At the r²SCAN level, Hf0.5Zr0.5O2:Sm (Pca2₁, 12.5% cation-site substitution, 3.12% of O sites vacant for charge balance) (cell and ions relaxed to zero stress, single Hf14Zr14Sm4O62 SQS cell, single-domain state, 1 along the long axis, 3 along P measured from the fluorite phase) (remark: not checked against measurements; the polar phase is strongly distorted) shows an elastic stiffness C11 of 307 GPa, an elastic stiffness C22 of 400 GPa, an elastic stiffness C33 of 380 GPa, an elastic stiffness C23 of 133 GPa, an elastic stiffness C13 of 89 GPa and an elastic stiffness C12 of 119 GPa.